Computed values

PET-MAD-S 1.6 (machine-learned potential) predicts that the neutral aluminum vacancy (9-fold site) in La2Zn2Al3 intermetallic in P21/m (28-atom supercell, referenced to the pure elements) has a formation energy E_f of 1.35 eV.